{"compound": "La2PBr2", "space_group": "P-3m1", "system": "r2SCAN structure", "method": "LAK", "remark": "without dispersion, so weakly bound layers or chains may lie too far apart", "⟨v_F⟩ [×10⁵ m/s]": 5.54}
{"compound": "orthorhombic Ga2Rh5As", "space_group": "Pbam", "system": "r2SCAN structure, axes c < a < b", "method": "HSE06", "⟨v_F⟩ [×10⁵ m/s]": 3.23}
{"compound": "cubic ZnCu2Zr", "space_group": "Fm-3m", "system": "r2SCAN structure", "method": "PBEsol", "⟨v_F⟩ [×10⁵ m/s]": 5.80}
{"compound": "orthorhombic RuTaSi", "space_group": "Ima2", "system": "r2SCAN structure, axes c < a < b", "method": "HSE06", "⟨v_F⟩ [×10⁵ m/s]": 2.77}
{"compound": "cubic Ni2W3N", "space_group": "P4132", "system": "r2SCAN structure", "method": "HSE06", "⟨v_F⟩ [×10⁵ m/s]": 2.53}
{"compound": "L12 Ir3Ta", "system": "r2SCAN structure", "method": "LAK", "⟨v_F⟩ [×10⁵ m/s]": 8.17}
{"compound": "cherepanovite (RhAs)", "system": "r2SCAN structure, axes b < a < c", "method": "HSE06", "⟨v_F⟩ [×10⁵ m/s]": 5.28}
{"compound": "ZrRhSn", "space_group": "P-62m", "system": "r2SCAN structure", "method": "LAK", "⟨v_F⟩ [×10⁵ m/s]": 5.20}
{"compound": "YCoAl2", "space_group": "Cmcm", "system": "r2SCAN structure, axes a < c < b", "method": "HSE06", "⟨v_F⟩ [×10⁵ m/s]": 4.83}
{"compound": "orthorhombic SnPtSr", "space_group": "Pnma", "system": "r2SCAN structure, axes b < a < c", "method": "LAK", "⟨v_F⟩ [×10⁵ m/s]": 5.95}
{"compound": "LaRh3", "space_group": "R-3m", "system": "r2SCAN structure", "method": "LAK", "⟨v_F⟩ [×10⁵ m/s]": 3.53}
{"compound": "hexagonal Au2Nb", "space_group": "P6/mmm", "system": "r2SCAN structure", "method": "LAK", "remark": "the lattice has imaginary phonons at 295 K in one or more functionals", "⟨v_F⟩ [×10⁵ m/s]": 7.85}
{"compound": "orthorhombic Pd3Sr2P3", "space_group": "Immm", "system": "r2SCAN structure, axes a < b < c", "method": "PBEsol", "⟨v_F⟩ [×10⁵ m/s]": 5.12}
{"compound": "antifluorite Rh2P", "system": "r2SCAN structure", "method": "r2SCAN", "⟨v_F⟩ [×10⁵ m/s]": 9.19}
{"compound": "YNiC2", "space_group": "Amm2", "system": "r2SCAN structure, axes a < b < c", "method": "LAK", "remark": "the lattice has imaginary phonons at 295 K in one or more functionals", "⟨v_F⟩ [×10⁵ m/s]": 4.58}
{"compound": "orthorhombic Ru2BaGe2", "space_group": "Fddd", "system": "r2SCAN structure, axes a < b < c", "method": "r2SCAN with spin–orbit coupling", "⟨v_F⟩ [×10⁵ m/s]": 3.06}
{"compound": "ullmannite-type PdSbS", "system": "r2SCAN structure", "method": "HSE06", "⟨v_F⟩ [×10⁵ m/s]": 5.13}
{"compound": "Hf2SnC MAX phase", "space_group": "P63/mmc", "system": "r2SCAN structure", "method": "r2SCAN", "⟨v_F⟩ [×10⁵ m/s]": 7.94}
{"compound": "LaRhGe3", "space_group": "I4mm", "system": "r2SCAN structure", "method": "PBEsol", "⟨v_F⟩ [×10⁵ m/s]": 6.04}
{"compound": "fluorite-type CoSi2", "space_group": "Fm-3m", "system": "r2SCAN structure", "method": "r2SCAN", "⟨v_F⟩ [×10⁵ m/s]": 8.18}
{"compound": "LiLaGe2", "space_group": "Pnma", "system": "r2SCAN structure, axes b < a < c", "method": "HSE06", "⟨v_F⟩ [×10⁵ m/s]": 4.59}
{"compound": "orthorhombic IrGe", "space_group": "Pnma", "system": "r2SCAN structure, axes b < a < c", "method": "LAK", "⟨v_F⟩ [×10⁵ m/s]": 6.02}
{"compound": "LuAu3Al7", "space_group": "R-3c", "system": "r2SCAN structure", "method": "PBEsol", "⟨v_F⟩ [×10⁵ m/s]": 6.84}
{"compound": "tetragonal Sn2AuLi2", "space_group": "I41/amd", "system": "r2SCAN structure", "method": "r2SCAN", "⟨v_F⟩ [×10⁵ m/s]": 8.55}
{"compound": "B2 TlMg", "system": "r2SCAN structure", "method": "LAK", "⟨v_F⟩ [×10⁵ m/s]": 15.5}
{"compound": "hexagonal Zr5Sb3Se", "space_group": "P63/mcm", "system": "r2SCAN structure", "method": "r2SCAN", "⟨v_F⟩ [×10⁵ m/s]": 3.75}
{"compound": "cubic Al2PtLi", "space_group": "Fm-3m", "system": "r2SCAN structure", "method": "HSE06", "⟨v_F⟩ [×10⁵ m/s]": 12.3}
{"compound": "TaTe4", "space_group": "P4/mcc", "system": "r2SCAN structure", "method": "HSE06", "remark": "without dispersion, so weakly bound layers or chains may lie too far apart", "⟨v_F⟩ [×10⁵ m/s]": 5.93}
{"compound": "Ni2SbTe2", "space_group": "P63/mmc", "system": "r2SCAN structure", "method": "HSE06", "remark": "without dispersion, so weakly bound layers or chains may lie too far apart", "⟨v_F⟩ [×10⁵ m/s]": 6.64}
{"compound": "hexagonal SnIrLu", "space_group": "P-62m", "system": "r2SCAN structure", "method": "r2SCAN with spin–orbit coupling", "⟨v_F⟩ [×10⁵ m/s]": 4.48}
{"compound": "ThCr2Si2-type SrPd2Sb2", "space_group": "I4/mmm", "system": "r2SCAN structure", "method": "PBEsol", "⟨v_F⟩ [×10⁵ m/s]": 8.03}
{"compound": "orthorhombic Pd3NaH2", "space_group": "Cmmm", "system": "r2SCAN structure, axes c < a < b", "method": "HSE06", "⟨v_F⟩ [×10⁵ m/s]": 7.92}